Crystal  Symmetry  Functional  Result
Ba2MgS3  Pnma, no. 62  r2SCAN+rVV10 shifted to the HSE06 gap  refractive index along the a axis at 589 nm 2.21; refractive index for 589 nm light polarised parallel to the b-axis 2.22; c-axis refractive index at 589 nm 2.21
La3In  I4/mmm, no. 139  DFT-r2SCAN  occupation n_5d per La atom 2.3; mean energy of the filled lanthanum 5d states measured from the Fermi level -1.06 eV; occupation n_4f per La atom 0.1; mean energy of the filled lanthanum 4f states measured from the Fermi level -0.74 eV; occupation n_5s per In atom 1.2; mean energy of the filled indium 5s states measured from the Fermi level -5.24 eV
Au2InBi  R-3m, no. 166  DFT-r2SCAN  volume-normalized absorption cross section of a small nanosphere in water (400–700 nm) 9.2 μm²/μm³; volume-normalized absorption cross section of a small nanosphere in water (700–1350 nm) 1.7 μm²/μm³
Mg14CrCu  Amm2, no. 38  DFT-r2SCAN  EFG tensor eigenvalue V_zz for Cu -1.49 ×10²¹ V/m²; EFG asymmetry (Cu) 0.08; Cu quadrupolar coupling magnitude 7.91 MHz; maximum copper nuclear quadrupole resonance (NQR) frequency 3.96 MHz
TiNb3C2As2  P3m1, no. 156  DFT-r2SCAN  Ti-3d N(E_F) per eV per Ti atom 0.46; Nb-4d N(E_F) per eV per Nb atom 0.41; C-2p N(E_F) per eV per C atom 0.057; As-4s N(E_F) per eV per As atom 0.010; As-4p N(E_F) per eV per As atom 0.11
BaCeS3  Pnma  r2SCAN+rVV10  average Bader volume of Ba 27.6 Å³; average Bader volume of Ce 18.1 Å³; average Bader volume of S 31.8 Å³
BaAgSn2S4  Cmcm, no. 63  r2SCAN+rVV10  average Bader volume of Ag 18.8 Å³; average Bader volume of Ba 26.4 Å³; average Bader volume of Sn 20.3 Å³; average Bader volume of S 27.3 Å³
Eu2Re2O7  Ima2  DFT-r2SCAN  density of states at the Fermi energy including spin-orbit interaction 0.79 per eV per atom